Computed values

With PBEsol+D3(BJ), we obtain for LiSnAs (space group P6$_{3}$mc, hexagonal) a volume per atom of 20.2 Å^3/atom. With MACE-MPA-0 (machine-learned potential), we obtain for GaAl$_{4}$PSb$_{4}$ (space group R3m, rhombohedral) (under biaxial strain of +3% in the (0001) plane) a volume per atom of 29.0 Å^3/atom.